orthorhombic Sc₃S₄ (Cmmm, #65)
functional: r²SCAN
mean Bader charge (Sc): 1.79 e
mean Bader charge (S): -1.34 e

monoclinic CaZnGe₂O₆ (C2/c, #15)
functional: r²SCAN
formation energy: -2.1 eV per atom

orthorhombic MnAu₅Zn₆ (Immm, #71)
functional: r²SCAN
bulk modulus: 123 GPa

triclinic C₂₆H₃₄N₂O₄ (P1, #1)
functional: r²SCAN+rVV10
electron effective mass: 17.00 electron masses

monoclinic Cs₂PuO₂Br₄ (C2/m, #12)
functional: r²SCAN+rVV10
electron mass (along b): 4.2 m_e
electron mass (along c): 19 m_e

Ca2Sc2CBi2 (I4/mmm)
functional: r²SCAN
permittivity at 633 nm (ε1): 12
permittivity at 633 nm (ε2): 8.7

tetragonal NaMn₂AcF₈ (I4̄, #82)
functional: r²SCAN+U
magnetic moment: 0.0 μB per atom

orthorhombic Ca₂BiIrO₈ (Cmmm, #65)
functional: r²SCAN
volume: 14 Å³ per atom